r2SCAN gives the (111) face of L12 YPd₃ an electron work function of 4.0 eV.